First-principles data

wurtzite GaN [P63mc], interstitial Ru, charge +1, spin 1/2, about Cs symmetry, nucleus: Ga with 4 N at 1.93 to 1.95 Å, 3.93 Å from the atom with the most spin / HSE06 (remark: this charge is never the stable one) / ⁶⁹Ga quadrupole coupling constant -5.65 MHz / EFG asymmetry parameter η 0.67 / spin-up minus spin-down electron count in the atom's Voronoi cell 0.010 electrons / local s-channel spin population (PAW-sphere projection) 0.002 electrons / net p-electron spin within the atom's projector augmented-wave sphere 0.005 electrons / N_d↑ − N_d↓ in the atom's PAW sphere 0.001 electrons
beta-Ga2O3 [C2/m], Ag on Ga's site, charge -1, spin 1/2, on the Ga site with 6 O at a mean 2.00 Å, about C1 symmetry, nucleus: Ga with 6 O at 1.95 to 2.10 Å, 3.14 Å from the atom with the most spin / r2SCAN on HSE06 geometries / ⁶⁹Ga quadrupole coupling constant 13.9 MHz / spin-up minus spin-down electron count in the atom's Voronoi cell -0.002 electrons